Crystal	Case	Method	Remark	Intrinsic coercive field for forward switching, from the steepest slope of the energy path [MV/cm]	Ideal coercive field from the steepest point of the switching energy profile, backward [MV/cm]
Pca2₁ ZrO$_2$	(011)-oriented film under +3% epitaxial (biaxial) strain, coherent switching in which polar and spacer layers interchange	DFT-PBEsol	the same calculation in r2SCAN+rVV10 missed its lab check; real films switch at far lower fields	7.9	8.0
wurtzite GaN alloyed with Be and Ti at 12.5% and 12.5% of the cation sites, respectively	σ = 0, Ga$_{36}$Be$_6$Ti$_6$N$_{48}$ SQS (one configuration), homogeneous P reversal, wurtzite → h-BN-like → inverted wurtzite	DFT-PBEsol	the same calculation in r2SCAN+rVV10 missed its lab check; real films switch at far lower fields	25.4	26.0
polar orthorhombic (Pca21) Hf0.5Zr0.5O2 with Lu on 6.25% of the cation sites and compensating vacancies on 1.56% of the O sites	(111) film at +2% biaxial strain, one quasi-random Hf15Zr15Lu2O63 cell, uniform polarization reversal with oxygen crossing the cation planes, through Pbcm	r2SCAN+rVV10	this method missed its lab check; real films switch at far lower fields	18.8	17.6
polar Pca2₁ phase of HfO$_2$ with 6.25 cat.% Gd and compensating vacancies on 1.56% of O sites	(111)-oriented film at -2% epitaxial strain, biaxial, one Hf$_{30}$Gd$_2$O$_{63}$ special quasirandom structure, uniform switching in which polar layers become spacers and vice versa	r2SCAN+rVV10	this method missed its lab check; real films switch at far lower fields	7.8	10.3